Computed values

Al2Mg3Se6 (space group R3), ion: Mg, by: vacancy, directions: 1 | a learned potential (on structures that it relaxed and DFT didn't) | Mg vacancy migration barrier along the lowest-energy path (machine-learning potential): 0.85 eV
Mg3MoN4 (space group Pmn21), ion: Mg, by: vacancy, directions: 1 | a learned potential (on structures that it relaxed and DFT didn't) | Mg vacancy migration barrier along the lowest-energy path (machine-learning potential): 1.38 eV